Computed values

A (0001) slab of Fe$_{7}$Ni$_{2}$ (~7 Å thick ({111} of the parent cubic lattice), outermost Fe replaced by Mn) was studied in HISS, where its calculated electronic band gap equals 0.00 eV. Within rVV10, a (010) film of TlF (about 9 Å thick) is found to have a calculated electronic band gap of 2.70 eV. Within r²SCAN+rVV10+SOC, La$_{8}$Pt$_{5}$AuPb$_{2}$ (Fmm2, no. 42) is found to have a calculated electronic band gap of 0.00 eV. Within hybrid DFT (HSE06), the (11$\bar{2}$0) surface plane of BaRh$_{2}$Zn (R3m, no. 160) (10.9 Å thick film) is found to have a calculated electronic band gap of 0.00 eV. Sc5Ru (P-1) was studied in HISS, where its calculated electronic band gap equals 0.00 eV. H$_{2}$Al$_{2}$TeSeO$_{10}$ (C2, no. 5) was studied in DFT (PBEsol), where its calculated electronic band gap equals 1.93 eV. The (100) surface of CaRhGa3 (I4mm) (12.6 Å film) was studied in DFT (PBEsol), where its calculated electronic band gap equals 0.00 eV. The (110) surface plane of Li$_{4}$UO$_{5}$ (I4/m, no. 87) (9.5 Å thick film) was studied in PBEsol+SOC, where its calculated electronic band gap equals 1.82 eV.